{"compound": "adsorbed CH₃NHC on Rh(111)", "method": "r2SCAN+rVV10//rev-vdW-DF2", "remark": "the same calculation in rev-vdW-DF2 missed its lab check; the slab's lower magnetic state isn't used", "ΔE_f (vs. CH₄(g), NH₃(g), H₂(g)) [eV]": 1.45}
{"compound": "Ti-doped SnO₂ (P42/mnm, 3.12% of Sn sites substituted, 8.6×10²⁰ cm⁻³)", "system": "periodic array of neutral dopants, at the undoped r2SCAN lattice, no spin-orbit coupling", "method": "TASK on r2SCAN geometries", "remark": "the same calculation in HSE06 missed its lab check", "calculated change in E_g with doping (host-like valence edge to host-like conduction edge) [eV]": 0.079}
{"compound": "amorphous Ga-Zn oxide (Ga:Zn = 2:1)", "system": "48 Ga atoms, defect-free, quenched sample 2", "method": "r2SCAN", "remark": "not checked against measurements; a learned potential made the glass", "standard deviation of the initial-state Ga 1s core-level shift across atoms [eV]": 0.29, "most negative Ga 1s core-level binding-energy shift from the average (initial-state approximation) [eV]": -0.66, "max. initial-state Ga 1s BE shift (vs. the mean of these Ga atoms) [eV]": 0.69}
{"compound": "non-crystalline Ta₂O₅ with 4.7 surface OH groups per square nanometer", "system": "(1-ethyl-1,4-cyclohexadiene)(ethylbenzene)ruthenium adsorbed, 1.27 nm² cell", "method": "r2SCAN+rVV10", "remark": "one patch of a glass that a learned potential made; the slab has a lower form", "shortest distance from the molecule's Ru to the surface's H [Å]": 2.61, "adsorption-induced elongation of the molecule's longest-stretched Ru-C bond [%]": 5, "Bader net charge of the adsorbate [e]": 0.08}